Computed values

compound, symmetry, case, method, computed band-gap energy [eV]
tetragonal InScLi2O4, #119, "(100) face, t_film = 8.5 Å", HSE06, 3.97